gas-phase insertion reaction of GeH2 with SiHCl3 giving GeH2ClSiHCl2
functional: transition-state theory with Eckart tunneling on r2SCAN-D4//ωB97X-D3(BJ)
remark: the same calculation in ωB97M-V missed its lab check on rates; may be far slower at low pressure
decadic logarithm of the reaction rate constant in cm³ per molecule per second at 100 °C in the high-pressure limit: -13.0
decadic logarithm of the reaction rate constant in cm³ per molecule per second at 200 °C in the high-pressure limit: -13.2
decadic logarithm of the reaction rate constant in cm³ per molecule per second at 300 °C in the high-pressure limit: -13.2
decadic logarithm of the reaction rate constant in cm³ per molecule per second at 400 °C in the high-pressure limit: -13.3